Calculated properties

| compound | case | theory | Ta–Ta distance [Å] | smallest Ta–F separation [Å] |
|---|---|---|---|---|
| gaseous [(TaF5)2]⁻ | doublet, anion of: tantalum pentafluoride dimer | ωB97X-D3(BJ) | 3.430 | 1.878 |